Simulation summary

- VPbO2 in R-3m, spins tetrahedral: PBEsol (remark: doubtful) energy relative to the parallel start 71.32 meV per V atom